[transition-state theory on ωB97M-V//r2SCAN+rVV10] hydrogen-passivated Si0.5Ge0.5(100)-(2×1) surface with a single H on every dimer atom, SiH3Cl adsorbed, 1.22 nm² supercell (remark: not checked against measurements; one random arrangement of the alloy): log10 of the rate constant of molecular desorption in s⁻¹ (150 °C) = 12.3, log10 of the rate constant of molecular desorption in s⁻¹ (250 °C) = 12.9